Calculated properties

rev-vdW-DF2//r²SCAN+rVV10 predicts that the reaction Mg(NMe2)2* → Mg vacancy + Mg(NMe2)2(g) at a top Mg atom (originally bonded to 5 F) on MgF2(110) (1.58 nm² cell) (remark: not checked against measurements; a state may be metastable) has an energy change on desorption of the etch product of 3.15 eV.

RPBE//rev-vdW-DF2 gives adsorbed SiHI on Si-terminated C54-TiSi2(111) (remark: the same calculation in rev-vdW-DF2 missed its lab check) a formation energy relative to SiH4(g), HI(g) and H2(g) of -0.82 eV.

r²SCAN+rVV10 predicts that a vacancy of W beside O on Se's site in free-standing monolayer 2H-WSe2 (remark: such values missed their lab check) has a transition level ε(1−/2−) measured from the VBM of 1.83 eV, a transition level ε(1−/2−) measured down from the CBM of -0.13 eV and a CTL (-1/-2) w.r.t. vacuum of -3.51 eV.

r²SCAN+rVV10 gives tetragonal Hf0.5Zr0.5O2 (P42/nmc) with cation sites 6.25% occupied by Sn and O sites 3.12% vacant, uncompensated (cell and ions relaxed to zero stress, single Hf15Zr15Sn2O62 SQS cell) (remark: not checked against measurements) a tr(ε_∞)/3 of 5.08.

RPBE gives a 5-atom Mo cluster on a θ-TaN(0001) slab whose next N plane is replaced entirely by NH (lowest-energy structure found, unreacted with the surface) (remark: the same calculation in r2SCAN+rVV10 missed its lab check; a much lower form may have been missed; rests on an intact structure that is metastable against reacting with the surface; an idealized termination) an energy gain per atom on clustering of isolated adatoms (positive if clustering is favourable) of 1.07 eV, an E_detach (one atom to an isolated adatom) of 1.32 eV, a ΔE per atom relative to bulk metal of 2.45 eV, an energy released per atom on forming the adsorbed cluster from free gas-phase atoms (positive if exothermic) of 3.20 eV and a fragmentation energy into adsorbed clusters of 3 and 2 atoms of 1.69 eV.

r²SCAN on r²SCAN+rVV10 geometries gives the reaction Hf-O + H2O → Hf-OH + H-O of one molecule with one Hf-O bond in amorphous HfAl2O5 (at one 2 Å bond picked as typical, with the attacked Hf bonded to 7 O, and the leaving O to 1 Al and 2 Hf at angles of 103° and 121° to the bond) (remark: not checked against measurements; a learned potential made the glass; the search is unsure in glasses with a metal) an energy of the pre-reaction complex relative to the gas-phase molecule and the bare glass of 0.33 eV.

r²SCAN ΔSCF on HSE06 geometries gives an N atom (bonded to 4 Ga at 1.92 to 1.99 Å; 2.4 Å from the defect's centre; 6.0 Å into the GaN from the interface at the N face (000-1) of GaN) at interstitial H (charge -1; 4.6 Å into the GaN from the interface at the N face (000-1) of GaN) in a stack of GaN with SiO2 films on its polar faces (remark: atoms' shifts narrowly missed their lab check; one small model of the interface) a N 1s CLS vs. the same atom with the defect absent of -0.53 eV.

r²SCAN-D4//ωB97X-D3(BJ) predicts that electron-impact ion-pair formation from gas-phase TiH3(SH) yielding rearranged TiH3⁺ and the SH⁻ anion (remark: not checked against measurements) has a thermodynamic threshold (T = 0 K) of 8.44 eV.

rev-vdW-DF2//r²SCAN+rVV10 gives the reaction [C5H4N]* + Hf(NMe2)4 → NMe2* + [C5H4N]Hf(NMe2)3* (Hf(NMe2)4 = tetrakis(dimethylamido)hafnium) at a full inhibitor layer of pyridine (bound by pyridine → C5H4N* + ½ H2; 4.6 per nm²), less one molecule per cell, on bare Mo(110) (1.54 nm² cell) (remark: not checked against measurements) a reaction energy before product desorption, relative to the separated reactants of -0.09 eV.

harmonic transition-state theory on optB88-vdW//rev-vdW-DF2 predicts that the reaction SiCl3OC(CH3)(CHC(CH3)(O))* → SiCl2OC(CH3)(CHC(CH3)(O))* + Cl* on Ni/Si-terminated NiSi(111) (remark: the same calculation in rev-vdW-DF2 missed its lab check on barriers; the saddle is mainly another motion than the bond's breaking) has a common logarithm of the reaction probability per molecule striking the surface from the gas at 300 °C of 0.0.

r²SCAN+rVV10 predicts that the reaction O-H* + Ru(acac)2(CO)2 → O-Ru(acac)(CO)2* + Hacac (Ru(acac)2(CO)2 = bis(acetylacetonato)dicarbonylruthenium) at a full inhibitor layer of acetic acid (bound by AcOH + OH* → C2H3O2* + H2O; 3.4 per nm²), less one molecule per cell, on a-SiO2 (4.1 OH/nm²) (1.45 nm² supercell) (remark: not checked against measurements; one patch of a glass that a learned potential made; the slab has a lower form) has a ΔE‡ relative to the separated reactants of 0.39 eV, an activation barrier relative to the adsorbed state of 1.38 eV, a change in transition-state energy due to the inhibitor (inhibited − uninhibited, most favorable site on each) of 0.60 eV, a reaction energy before product desorption, relative to the separated reactants of -0.44 eV and a net reaction energy with reactants and products at infinite separation of 0.74 eV.

transition-state theory on r²SCAN+rVV10 gives (diethylamino)trimethylsilane adsorbed on amorphous Al2O3 with 7.2 OH per nm² (1.11 nm² cell) (remark: not checked against measurements; one patch of a glass that a learned potential made; the slab has a lower form) a molecular desorption activation energy from the local Arrhenius slope at 250 °C of 1.00 eV, a lg(A/s⁻¹) for desorption of the undissociated molecule, T = 250 °C of 18.9, a common logarithm of k_des in s⁻¹ for the molecularly adsorbed species leaving intact at 150 °C of 7.0, a common logarithm of k_des in s⁻¹ for the molecularly adsorbed species leaving intact at 250 °C of 9.3, a common logarithm of k_des in s⁻¹ for the molecularly adsorbed species leaving intact at 350 °C of 10.8 and a common logarithm of k_des in s⁻¹ for the molecularly adsorbed species leaving intact at 450 °C of 11.9.

rev-vdW-DF2 predicts that Ti(C6H6)2 adsorbed on Al-terminated Al3Ti(110) (remark: this method missed its lab check on binding energies) has a free energy of adsorption with harmonic vibrational contributions at 200 °C and 10 Pa of 0.52 eV, a free energy of adsorption with harmonic vibrational contributions at 300 °C and 10 Pa of 0.78 eV and a free energy of adsorption with harmonic vibrational contributions at 400 °C and 10 Pa of 1.03 eV.

ωB97M-V//ωB97X-D3(BJ) gives gaseous BMe2(OMe) (name: methoxydimethylborane) a carbon 2p content of the orbital vacated by vertical electron removal of 49 %, an oxygen 2p content of the orbital vacated by vertical electron removal of 26 %, a boron 2p content of the orbital vacated by vertical electron removal of 9 %, a hydrogen 1s content of the orbital vacated by vertical electron removal of 8 % and a √⟨r²⟩ of the orbital emptied upon vertical ionization of 1.8 Å.

RPBE//rev-vdW-DF2 gives the reaction CH3CH2CH2C* → CH3CH2CHC* + H* on Al-terminated θ-CuAl2(001) (remark: the surface itself rearranges) an intrinsic activation energy of the surface step, from the adsorbed reactant of 1.25 eV.

BEEF-vdW on rev-vdW-DF2 geometries predicts that an ordered monolayer of the thiol C12H26S (R-SH → RS* + H*, R = dodecyl, H* on a surface anion) on bare monoclinic WO3(001) (1.84 molecules per nm², 1 per cell) (remark: this kind of calculation missed its lab check; such changes were mostly too negative; protons moved, so the layer isn't quite the equation's product) has a Φ_coated − Φ_uncoated (step in E_vac at zero band bending) of -1.18 eV.

LDA on rescaled PBEsol geometries predicts that a ruthenium monoaluminide(320) slab (space group Pm-3m) (unreconstructed stepped surface with (110) terraces, edge termination favoured by PBEsol at midpoint chemical potentials, minimum coordination number 8 (on Al), Al-enriched by 0.5 atoms per period vs. bulk and terraces) (remark: not checked against measurements) has a work function φ of 4.71 eV.

PBEsol ΔSCF on r²SCAN geometries predicts that a nearest-neighbor Va_O–F_O pair in zircon-type hafnium(IV) silicate (charge +1, atom: O with 1 Si at 1.65 Å and 2 Hf at 2.12 to 2.24 Å, 2.4 Å from the defect) (remark: such values missed their lab check) has an O 1s core-level shift relative to the perfect crystal of 0.42 eV.

r²SCAN gives O vacancy near the amorphous HfO2/amorphous InGaZn4O7 interface (site with 2 Ga and 1 Zn neighbors in amorphous InGaZn4O7, 6.7 Å away from interface 1) (remark: one site in one model; not converged with the cell's size; a lower structure may be missing; the same calculation in HSE06 missed its lab check) an effective correlation energy U_eff at charge state +1 of -2.38 eV.

HSE06 on r²SCAN geometries predicts that an O atom (bonded to 3 In and 1 Ga; 3.13 Å from the defect) at an O vacancy (charge 0; the missing O was bonded to 2 In and 1 Ga; nearest metals Ga at 1.6 Å, In at 1.7 Å, In at 2.2 Å, Zn at 3.8 Å and In at 3.9 Å) in In-Ga-Zn oxide (amorphous, 2:1:1 metal atomic ratio) (remark: such values missed their lab check; a learned potential made the glass) has a ¹⁷O C_Q of -2.26 MHz.

r²SCAN gives an O vacancy in a stack of orthorhombic Hf0.5Zr0.5O2 between TiN(111) electrodes (in o-Hf0.5Zr0.5O2, 4.4 Å from the electrode surface plane at interface 1, 2 Hf + 1 Zr site coordination, areal density 6.3×10¹³ cm⁻²) (remark: one site in one model; another form of the defect shifts it differently; the oxide holds a little charge at the Fermi level; only its sign was checked against measurements) a Δφ_bn (positive if EWF rises) of 0.14 eV.

rev-vdW-DF2 predicts that SiMe3(OMe) adsorbed on bare Ir(111) (molecularly adsorbed at 0.98 per nm²) (remark: the same calculation in r2SCAN+rVV10 missed its lab check) has an E_ad (negative values indicate attraction to the surface) of -0.65 eV.

LAK on r²SCAN geometries gives a Zn atom (bonded to 4 O at 1.94 to 2.06 Å) in In-Ga-Zn oxide (amorphous, 1:3:6 metal atomic ratio) (defect-free, melt-quenched sample 2) (remark: such values missed their lab check; a learned potential made the glass) a ⁶⁷Zn quadrupolar coupling constant C_Q of 30.8 MHz.

scalar-relativistic ωB97M-V predicts that an isolated pair of neutral Cr and Nb atoms (lowest electronic state found, relative to the separate atoms) (remark: not checked against measurements) has an interaction energy at a separation of 0.25 Å of 10106.9 eV, an interaction energy at a separation of 0.3 Å of 6711.1 eV, an interaction energy at a separation of 0.35 Å of 4465.3 eV, an interaction energy at a separation of 0.4 Å of 3098.1 eV, an interaction energy at a separation of 0.45 Å of 2225.1 eV and an interaction energy at a separation of 0.5 Å of 1630.6 eV.

rev-vdW-DF2 predicts that CH3Br on β-Mo2N(001) with both Mo and N atoms in the terminating layer (remark: this method missed its lab check) has an adsorption energy, with more negative values meaning stronger binding of -0.86 eV and a formation energy relative to CH4(g), HBr(g) and H2(g) of -0.10 eV.

PBE0-D3(BJ) predicts that the gas-phase reaction BiPh3 + NH3 → BiPh2(NH2) + C6H6 has a modulus of the imaginary harmonic frequency of the transition structure of 832 cm^-1, a R_TS(N-H) for bond breaking of 1.151 Å, a R_TS(Bi-C) for bond breaking of 2.794 Å, a R_TS(C-H) for bond formation of 1.599 Å and a R_TS(Bi-N) for bond formation of 2.305 Å.

HSE06 predicts that the point defect Zn_i in 4H-carborundum (at the lowest point of the migration energy curve) (remark: a rival form or path lies close; not checked against measurements) has a P_min (q = 0), lowest principal value of the elastic dipole tensor P_ij (P > 0 for expansion) of 17.9 eV, a second-largest principal component of the elastic dipole tensor for charge state 0 (positive if the defect expands the lattice) of 19.3 eV and an elastic dipole tensor, max. principal value (q = 0, > 0 for expansion) of 29.4 eV.

HSE06 predicts that the point defect N_i in zinc monoxide (charge +1, spin 1, about Cs symmetry, nucleus: O with 4 Zn at 1.93 to 1.98 Å, 2.95 Å from the atom with the most spin, mean of 2 alike) has an isotropic hyperfine interaction with the oxygen-17 nucleus of -5.54 MHz, an anisotropic ¹⁷O hyperfine coupling constant b (A∥ = a + 2b) of -2.30 MHz, a nuclear quadrupole coupling constant of ¹⁷O of -0.86 MHz, an EFG asymmetry parameter η of 0.74, a N↑ − N↓ in the atom's Voronoi cell of 0.025 electrons and a s contribution to the site's PAW-sphere spin magnetisation of 0.001 electrons.

optB86b-vdW gives AbA/CaC/AbA-stacked 3-layer WS2 (sites labeled bottom to top, uppercase for anions and lowercase for cations) (remark: not checked against measurements) a vacuum-aligned VBM (upper-side vacuum) of -5.433 eV and a conduction-band minimum (CBM) measured from the upper-surface vacuum level of -4.183 eV.

r²SCAN + defect scattering theory predicts that off-center substitutional O at the Si site in dinickel silicide (space group Pnma) (remark: not checked against measurements) has an isotropic average of the dilute-limit defect resistivity per at.% of 29.6 μΩ cm per at.%, an a-axis residual resistivity per atomic percent in the dilute limit of 28.8 μΩ cm per at.%, a Δρ_0,b/c in the dilute limit of 27.1 μΩ cm per at.% and a c-axis residual resistivity per atomic percent in the dilute limit of 33.0 μΩ cm per at.%.

r²SCAN+rVV10 gives the reaction Ti-O + H2O → Ti-OH + H-O of one molecule with one Ti-O bond in non-crystalline TiSi2O6 (for cleavage of one 2.18 Å bond chosen for its low transition- and final-state energies, with attack on Ti bound to 6 O and the leaving O bridging 3 Ti at 92° and 98° to the cleaved bond) (remark: not checked against measurements; a learned potential made the glass; other bonds change too; the search is unsure in glasses with a metal) an energy of the pre-reaction complex relative to the gas-phase molecule and the bare glass of -1.10 eV.

r²SCAN-D4//ωB97X-D3(BJ) gives the gas-phase dissociative electron attachment e⁻ + AsFBr2 → AsFBr⁻ + Br (remark: not checked against measurements; a ground state's spin is unsure) a thermodynamic threshold (T = 0 K) of 1.36 eV.